First-principles data

the aqueous cleavage of the Si-O bond of Si(OH)-O at a corner of the cube Si8O12, whose other corners bear H (a cluster model of SiO2) by HF with H3O⁺ (3 further explicit waters, etchant at 1 mol/L, its parts already together, associative path) was studied in PBE0-D3(BJ)/SMD//B3LYP-D4 (remark: this method missed its lab check; the change with temperature is unreliable), where its common logarithm of the transition-state theory (TST) rate per bond per second with 1 molar pre-associated etchant at 80 °C equals -2.0.

the bond-cleaving attack of HF, accompanied by H3PO4, on the Si–N bond of the Si3N4 cluster model Si(NHSiH3)2(OH)-NHSiH3 in water (3 further explicit waters, etchant at 1 mol/L, its parts already together, associative path) was studied in LC-ωPBE-D3(BJ)/SMD//B3LYP-D4 (remark: this method missed its lab check; the change with temperature is unreliable; another path, with a much lower barrier, may be taken instead; ωB97M-V's Si-N barriers are far below those from measured etch rates), where its common logarithm of the transition-state theory (TST) rate per bond per second with 1 molar pre-associated etchant at 80 °C equals 0.0 and its common logarithm of the transition-state theory (TST) rate per bond per second with 1 molar pre-associated etchant at 160 °C equals 2.6.

the cleavage of the Si–N bond of Si(NH2)2-NH in cyclic Si(NH2)2NH(SiH2NH), a cluster model for silicon nitride, by aqueous OH⁻ (3 further explicit waters, etchant at 1 mol/L, associative path) was studied in r2SCAN-D4/SMD//B3LYP-D4 (remark: this method missed its lab check; the change with temperature is unreliable; ωB97M-V's Si-N barriers are far below those from measured etch rates), where its log10 of the Eyring rate constant per bond (s⁻¹) at 80 °C and 1 M etchant equals 3.6.

the aqueous oxidation of the Ge-H bond of Ge(OH)3-H by HO2⁻ (3 further explicit waters, etchant at 1 mol/L, multistep oxidation) was studied in ωB97M-V/C-PCM//B3LYP-D4 (remark: this method missed its lab check; the change with temperature is unreliable; probably too high, as this functional overestimates saddles with a long O-O bond; ωB97M-V's barriers for Ge and SiGe are far above those from measured etch rates), where its log10 of the Eyring rate constant per bond (s⁻¹) at 80 °C and 1 M etchant equals -1.3.

Within PBE0-D3(BJ)/SMD//B3LYP-D4, the aqueous cleavage of the Si-As bond of SiH2(OH)-AsH2 (a cluster model of arsenic-doped silicon) by F⁻ (3 further explicit waters, etchant at 1 mol/L, associative path) (remark: this method missed its lab check; the change with temperature is unreliable) is found to have a log10 of the Eyring rate constant per bond (s⁻¹) at 80 °C and 1 M etchant of 4.0.

Si-N bond breaking in silicon nitride (modeled by the cluster Si(OH)3-NH2) by an aqueous F⁻/NH4⁺ etchant (3 further explicit waters, etchant at 1 mol/L, its parts already together, associative path) was studied in LC-ωPBE-D3(BJ)/SMD//B3LYP-D4 (remark: this method missed its lab check; the change with temperature is unreliable; ωB97M-V's Si-N barriers are far below those from measured etch rates), where its common logarithm of the transition-state theory (TST) rate per bond per second with 1 molar pre-associated etchant at 80 °C equals 4.6.

the aqueous cleavage of the Si-Cl bond of SiCl3-Cl by HF (3 further explicit waters, etchant at 1 mol/L, associative path) was studied in r2SCAN-D4/SMD//B3LYP-D4 (remark: this method missed its lab check; the change with temperature is unreliable), where its log10 of the Eyring rate constant per bond (s⁻¹) at 80 °C and 1 M etchant equals 3.4.

the aqueous reaction in which the HO2⁻ anion oxidizes the germanium–silicon bond of the SiGe model cluster GeH3-SiH3 (3 further explicit waters, etchant at 1 mol/L, multistep oxidation) was studied in DLPNO-CCSD(T)/CBS//B3LYP-D4 plus ωB97M-V/SMD solvation (remark: this method missed its lab check; the change with temperature is unreliable; ωB97M-V's barriers for Ge and SiGe are far above those from measured etch rates), where its log10 of the Eyring rate constant per bond (s⁻¹) at 80 °C and 1 M etchant equals 6.1.

Within ωB97M-V/C-PCM//B3LYP-D4, the aqueous cleavage of the Si-Si bond of Si(OSiH3)3-SiH3 (a cluster model of silicon under its native oxide) by HF (3 further explicit waters, etchant at 1 mol/L, associative path) (remark: this method missed its lab check; the change with temperature is unreliable) is found to have a log10 of the Eyring rate constant per bond (s⁻¹) at 80 °C and 1 M etchant of -6.0.

the aqueous oxidation of the Ge-Si bond of GeH-Si at a corner of a ten-atom cage cut from silicon and capped with H, as on a (111) face, with Si elsewhere (a cluster model of SiGe) by peracetic acid (3 further explicit waters, etchant at 1 mol/L, multistep oxidation) was studied in ωB97M-V/C-PCM//B3LYP-D4 (remark: this method missed its lab check; the change with temperature is unreliable; ωB97M-V's barriers for Ge and SiGe are far above those from measured etch rates), where its log10 of the Eyring rate constant per bond (s⁻¹) at 80 °C and 1 M etchant equals -7.9.

Within r2SCAN-D4/SMD//B3LYP-D4, the aqueous cleavage of the Si-Si bond of SiH(SiH3)2-SiH3 (a cluster model of silicon) by F⁻ with NH4⁺ (3 further explicit waters, etchant at 1 mol/L, its parts already together, associative path) (remark: this method missed its lab check; the change with temperature is unreliable) is found to have a common logarithm of the transition-state theory (TST) rate per bond per second with 1 molar pre-associated etchant at 80 °C of -7.9.

Within PBE0-D3(BJ)/SMD//B3LYP-D4, the aqueous cleavage of the Si-Si bond of Si(SiH3)F2-SiH3 (a cluster model of silicon) by water (3 further explicit waters, in pure water, associative path) (remark: this method missed its lab check; the change with temperature is unreliable) is found to have a decadic logarithm of the Eyring–Polanyi rate per bond in s⁻¹ at 80 °C in neat water of 0.1 and a decadic logarithm of the Eyring–Polanyi rate per bond in s⁻¹ at 160 °C in neat water of 0.9.

Si–Sn bond cleavage in SiH2(OH)-SnH3 (a cluster model of SiGeSn) by HF2⁻ in aqueous solution (3 further explicit waters, etchant at 1 mol/L, direct path with no adduct) was studied in PBE0-D3(BJ)/SMD//B3LYP-D4 (remark: this method missed its lab check; the change with temperature is unreliable), where its log10 of the Eyring rate constant per bond (s⁻¹) at 80 °C and 1 M etchant equals 3.0.

Within r2SCAN-D4/SMD//B3LYP-D4, Hf–O bond cleavage in Hf(OH)3-OHf(OH)3 (a cluster model of HfO2) by OH⁻ in aqueous solution (3 further explicit waters, etchant at 1 mol/L, hydrolysis) (remark: this method missed its lab check; the change with temperature is unreliable; the metal has fewer neighbors than in many solids, so may react far more easily than its film; the metal may hold too few waters; ωB97M-V's barriers on metals are below measured ones; forms with a further bridge, which can be much lower, were left out) is found to have a log10 of the Eyring rate constant per bond (s⁻¹) at 80 °C and 1 M etchant of 5.6.

Within LC-ωPBE-D3(BJ)/SMD//B3LYP-D4, the reaction of H3O⁺(aq) with the SnO2 model cluster Sn(OH)3-OSn(OH)3 that hydrolyzes the Sn–O bond (1 further explicit water, etchant at 1 mol/L, hydrolysis) (remark: this method missed its lab check; the change with temperature is unreliable; the metal has fewer neighbors than in many solids, so may react far more easily than its film; the metal may hold too few waters; with so few waters the separated reactants lie too high, so the etchant seems too reactive; ωB97M-V's barriers on metals are below measured ones; forms with a further bridge, which can be much lower, were left out) is found to have a log10 of the Eyring rate constant per bond (s⁻¹) at 80 °C and 1 M etchant of 7.6 and a log10 of the Eyring rate constant per bond (s⁻¹) at 160 °C and 1 M etchant of 8.6.

Within DLPNO-CCSD(T)/CBS//B3LYP-D4 plus ωB97M-V/SMD solvation, the hydrolysis of the Si-Si bond in Si(SiH3)2F-SiH3 (a cluster model of silicon) in aqueous solution (3 further explicit waters, in pure water, associative path) (remark: this method missed its lab check; the change with temperature is unreliable) is found to have a decadic logarithm of the Eyring–Polanyi rate per bond in s⁻¹ at 80 °C in neat water of -5.7 and a decadic logarithm of the Eyring–Polanyi rate per bond in s⁻¹ at 160 °C in neat water of -3.7.

Si-Si cleavage by HF2⁻(aq) in SiGeSn modeled as the Si(SiH3)(SnH3)(OH)-SiH3 cluster (3 further explicit waters, etchant at 1 mol/L, associative path) was studied in LC-ωPBE-D3(BJ)/SMD//B3LYP-D4 (remark: this method missed its lab check; the change with temperature is unreliable; B3LYP-D4 and ωB97M-V disagree, so the saddle may be misplaced), where its log10 of the Eyring rate constant per bond (s⁻¹) at 80 °C and 1 M etchant equals -4.1.

In–O hydrolysis (cluster: In(OH)2(H2O)-OIn(OH)2(H2O), model for: In2O3, reagent and solvent: water) (3 further explicit waters, in pure water, hydrolysis) was studied in PBE0-D3(BJ)/SMD//B3LYP-D4 (remark: this method missed its lab check; the change with temperature is unreliable; the metal has fewer neighbors than in many solids, so may react far more easily than its film; the metal may hold too few waters; ωB97M-V's barriers on metals are below measured ones; forms with a further bridge, which can be much lower, were left out), where its decadic logarithm of the Eyring–Polanyi rate per bond in s⁻¹ at 80 °C in neat water equals 7.7 and its decadic logarithm of the Eyring–Polanyi rate per bond in s⁻¹ at 160 °C in neat water equals 8.5.

the reaction in water of the H2F3⁻ anion with the silicon nitride model compound SiF3-NHSiH3 to break the Si–N bond (3 further explicit waters, etchant at 1 mol/L, associative path) was studied in ωB97M-V/C-PCM//B3LYP-D4 (remark: this method missed its lab check; the change with temperature is unreliable; ωB97M-V's Si-N barriers are far below those from measured etch rates), where its log10 of the Eyring rate constant per bond (s⁻¹) at 80 °C and 1 M etchant equals 5.9.

Within PBE0-D3(BJ)/SMD//B3LYP-D4, HF-induced Si–Si bond scission in the silicon model cluster SiH2(OH)–Si(OH)3 in the aqueous phase (3 further explicit waters, etchant at 1 mol/L, associative path) (remark: this method missed its lab check; the change with temperature is unreliable) is found to have a log10 of the Eyring rate constant per bond (s⁻¹) at 80 °C and 1 M etchant of -2.0.

Within r2SCAN-D4/SMD//B3LYP-D4, the aqueous oxidation of the Si-Ge bond of SiH2F-GeH3 (a cluster model of SiGe) by H2O2 (3 further explicit waters, etchant at 1 mol/L, multistep oxidation) (remark: this method missed its lab check; the change with temperature is unreliable; ωB97M-V's barriers for Ge and SiGe are far above those from measured etch rates) is found to have a log10 of the Eyring rate constant per bond (s⁻¹) at 80 °C and 1 M etchant of 6.5.

the reaction of H3O⁺(aq) with the GeO2 model cluster Ge(OH)2F-OGe(OH)3 that hydrolyzes the Ge–O bond (3 further explicit waters, etchant at 1 mol/L, associative path) was studied in ωB97M-V/C-PCM//B3LYP-D4 (remark: this method missed its lab check; the change with temperature is unreliable; probably too high, as the hydronium must stay beside the bond), where its log10 of the Eyring rate constant per bond (s⁻¹) at 80 °C and 1 M etchant equals 1.9 and its log10 of the Eyring rate constant per bond (s⁻¹) at 160 °C and 1 M etchant equals 1.7.

the aqueous cleavage of the Si-O bond of SiF3-OSO2OH (a cluster model of SiO2 in sulfuric acid) by HF (3 further explicit waters, etchant at 1 mol/L, associative path) was studied in r2SCAN-D4/SMD//B3LYP-D4 (remark: this method missed its lab check; the change with temperature is unreliable), where its log10 of the Eyring rate constant per bond (s⁻¹) at 80 °C and 1 M etchant equals 10.1.

Within r2SCAN-D4/SMD//B3LYP-D4, Si–N hydrolysis (cluster: Si(NH2)3-NHCH3, model for: SiCN, reagent and solvent: water) (3 further explicit waters, in pure water, associative path) (remark: this method missed its lab check; the change with temperature is unreliable; ωB97M-V's Si-N barriers are far below those from measured etch rates) is found to have a decadic logarithm of the Eyring–Polanyi rate per bond in s⁻¹ at 80 °C in neat water of 3.7 and a decadic logarithm of the Eyring–Polanyi rate per bond in s⁻¹ at 160 °C in neat water of 3.9.

the aqueous cleavage of the Si-F bond of Si(SiH3)3-F (a cluster model of silicon after a halogen's etch) by HO2⁻ (keeping its O-O bond) (3 further explicit waters, etchant at 1 mol/L, associative path) was studied in PBE0-D3(BJ)/SMD//B3LYP-D4 (remark: this method missed its lab check; the change with temperature is unreliable), where its log10 of the Eyring rate constant per bond (s⁻¹) at 80 °C and 1 M etchant equals 5.5.

Within r2SCAN-D4/SMD//B3LYP-D4, Si–O bond cleavage in Si(OH)F2-OSiH3 (a cluster model of SiO2) by HF2⁻ in aqueous solution (4 further explicit waters, etchant at 1 mol/L, associative path) (remark: this method missed its lab check; the change with temperature is unreliable) is found to have a log10 of the Eyring rate constant per bond (s⁻¹) at 80 °C and 1 M etchant of 8.0.

Within PBE0-D3(BJ)/SMD//B3LYP-D4, HF2⁻-induced Ge–Ge cleavage of GeH2F-GeH3 in water (cluster model for Ge) (3 further explicit waters, etchant at 1 mol/L, associative path) (remark: this method missed its lab check; the change with temperature is unreliable; ωB97M-V's barriers for Ge and SiGe are far above those from measured etch rates) is found to have a log10 of the Eyring rate constant per bond (s⁻¹) at 80 °C and 1 M etchant of -8.6.

the aqueous cleavage of the Sn-O bond of Sn(CH3)(OH)2-OSn(OH)2CH3 (a cluster model of a tin-oxo resist) by HCl (3 further explicit waters, etchant at 1 mol/L, its parts already together, a path on which the metal first binds the new group) was studied in ωB97M-V/C-PCM//B3LYP-D4 (remark: this method missed its lab check; the change with temperature is unreliable; the metal has fewer neighbors than in many solids, so may react far more easily than its film; the metal may hold too few waters; ωB97M-V's barriers on metals are below measured ones; forms with a further bridge, which can be much lower, were left out), where its common logarithm of the transition-state theory (TST) rate per bond per second with 1 molar pre-associated etchant at 80 °C equals 7.5.

Within LC-ωPBE-D3(BJ)/SMD//B3LYP-D4, aqueous-phase Si–N bond cleavage by H2O in the silicon nitride model cluster Si(NH2)2F-NHSiH3 (2 further explicit waters, in pure water, associative path) (remark: this method missed its lab check; the change with temperature is unreliable; ωB97M-V's Si-N barriers are far below those from measured etch rates) is found to have a decadic logarithm of the Eyring–Polanyi rate per bond in s⁻¹ at 80 °C in neat water of 1.9 and a decadic logarithm of the Eyring–Polanyi rate per bond in s⁻¹ at 160 °C in neat water of 2.0.

Within r2SCAN-D4/SMD//B3LYP-D4, the wet-chemical oxidation of the Ge-Ge bond in a GeH2F-GeH3 cluster representing germanium by aqueous PAA (peracetic acid) (3 further explicit waters, etchant at 1 mol/L, multistep oxidation) (remark: this method missed its lab check; the change with temperature is unreliable; ωB97M-V's barriers for Ge and SiGe are far above those from measured etch rates) is found to have a log10 of the Eyring rate constant per bond (s⁻¹) at 80 °C and 1 M etchant of 0.9.

Within r2SCAN-D4/SMD//B3LYP-D4, the aqueous cleavage of the Si-Si bond of SiH3-SiH3 (a cluster model of silicon) by H2F3⁻ (3 further explicit waters, etchant at 1 mol/L, associative path) (remark: this method missed its lab check; the change with temperature is unreliable) is found to have a log10 of the Eyring rate constant per bond (s⁻¹) at 80 °C and 1 M etchant of -1.2.

Within PBE0-D3(BJ)/SMD//B3LYP-D4, H2SO4-mediated Si–O bond hydrolysis in SiF3–OSi(OH)3 (SiO2 cluster model) in water (3 further explicit waters, etchant at 1 mol/L, its parts already together, associative path) (remark: this method missed its lab check; the change with temperature is unreliable) is found to have a common logarithm of the transition-state theory (TST) rate per bond per second with 1 molar pre-associated etchant at 80 °C of 3.6 and a common logarithm of the transition-state theory (TST) rate per bond per second with 1 molar pre-associated etchant at 160 °C of 3.4.